compound & symmetry & system & method & remark & result \\
\hline
reaction NbCp(CO)3* → Nb(CO)3* + (Cp)* on Si-terminated NbSi2(10-12) & - & - & rev-vdW-DF2 & this method missed its lab check; the surface itself rearranges; the saddle has no imaginary mode on a rigid slab; the barrier may be too low, as DFT didn't follow the whole path; the barrier may be far too high, as the path may not begin at the reactant's lowest pose; DFT didn't follow the whole path & activation barrier relative to the adsorbed reactant 1.61 eV \\
gaseous Si(SH)2 & - & name: bis(sulfanyl)silicon & ωB97X-D3(BJ) & - & ZPE 0.560 eV; lowest harmonic vibrational frequency 182 cm-1; harmonic wavenumber of the highest-frequency mode 2754 cm-1 \\
amorphous In-Ga-Zn-O (In:Ga:Zn = 5:1:3) & - & In atom (bonded to 6 O; 2.80 Å from the defect) at interstitial H (charge -1; as a hydroxyl; nearest metals Zn at 2.7 Å, In at 2.8 Å, In at 2.8 Å, In at 2.8 Å and Zn at 2.9 Å) & HSE06 on r2SCAN geometries & such values missed their lab check, which had only other elements; a learned potential made the glass; it may ionize in a larger cell; metals trap two of the electrons, and in HSE06 such forms are almost never as stable as charge +1; includes a lasting rearrangement of the glass & ¹¹⁵In nuclear quadrupole coupling constant (C_Q) -318 MHz \\
the reaction Ta(NH2)Cl4* → Ta(HCl)(NH)Cl3* on N-terminated ε-TaN(10-11) & - & - & RPBE//rev-vdW-DF2 & a bond is so stretched that an adsorbate may be little more than its pieces; the barrier may be far too high, as the path may not begin at the reactant's lowest pose & activation barrier relative to the adsorbed reactant 1.36 eV \\
SiGe:Ga (F-43m, [Ga] = 1.5×10²¹ cm⁻³, 6.25% of the Ge sublattice) & - & ordered alloy supercell, periodic charge-neutral doping, pristine r2SCAN lattice constants, SOC not included & HSE06 on r2SCAN geometries & not checked against measurements & p/N$_{A}$ 1; theoretical undoped host band gap 1.091 eV \\
Cu & No. 225 & point defect F$_{i}$, minimum-energy geometry along the jump path & RPBE & the same calculation in PBEsol missed its lab check & principal value of the isotropic elastic dipole tensor, P (positive = expansive) 14.3 eV \\
monoclinic HfO2 & P21/c & As on O's site, charge +2, spin 1/2, on the O site with 3 Hf at a mean 2.08 Å, about C1 symmetry, nucleus: Hf with 6 O at 2.02 to 2.29 Å and 1 As at 2.83 Å, 2.83 Å from the atom with the most spin & PBEsol on HSE06 geometries & this charge is never the stable one & Voronoi spin population of the atom 0.096 electrons \\
a-In$_{2}$O$_{3}$ & - & In atom (bonded to 6 O; 3.62 Å from the defect) at an O vacancy holding two H (charge +2; as one H on metal and a hydroxyl; the missing O was bonded to 4 In; nearest metals In at 2.0 Å, In at 2.1 Å, In at 2.7 Å, In at 2.8 Å and In at 3.8 Å) & r2SCAN meta-GGA & such values missed their lab check, which had only other elements; a learned potential made the glass & ¹¹⁵In nuclear quadrupole coupling constant (C_Q) -129 MHz; asymmetry parameter η of the electric field gradient tensor 0.87 \\